First-principles data

Q: What does rev-vdW-DF2 give for the band of the symmetric Mo-C stretch of C bonded to Mo and O (one mode per cell) at the reacting site after the step Mo(CO)6 → Mo(CO)5* + CO* on clean W(110) (lateral cell size 1.1 nm²) (remark: such values missed their lab check in r2SCAN+rVV10; the product may have lower forms)?
A: The ν̃_harm is 403 cm-1.

Task: estimate the rev-vdW-DF2 on r²SCAN+rVV10 geometries result for the reaction Al-N + NH3 → Al-NH2 + H-N of one molecule with one Al-N bond in a-Al3O3N (for one 2.04 Å bond picked to give a low-energy transition state, where N bonded to 4 Al (at 107°, 110° and 112° to the bond) is displaced from Al bonded to 1 O and 3 N) (remark: barely checked against measurements; a learned potential made the glass; other bonds change too; probably about 0.2 eV too low, to judge by coupled cluster on molecules; the search is unsure in glasses with a metal).
Answer: ΔE‡ (relative to the separated gas molecule and glass) 1.35 eV